## HgAgMg (#107), neutral Mg vacancy, Mg-rich chemical potentials
r²SCAN results
formation energy: 1.17 eV

## PbAuEu2 (#123), neutral Au vacancy, Au-rich chemical potentials
r²SCAN results
formation energy: 1.74 eV

## ZnHgTe2 (#115), neutral Zn vacancy, Zn-rich chemical potentials
r2SCAN+rVV10 results
formation energy: 1.84 eV

## BaGe4O9 (#150), neutral Ge vacancy, Ge-rich chemical potentials
r²SCAN results
formation energy: 8.73 eV

## W2ScLiO8 (#15), neutral W vacancy, W-rich chemical potentials
r²SCAN results
formation energy: 13.79 eV

## CuLi3O2 (#72), neutral O vacancy, O-rich chemical potentials
r²SCAN results
formation energy: 5.30 eV

## InAgCuCe (#216), neutral Cu vacancy, Cu-rich chemical potentials
r²SCAN results
formation energy: 0.23 eV

## Sr3GaP3 (Cmce), neutral Sr vacancy, Sr-rich
r²SCAN results
formation energy: 4.69 eV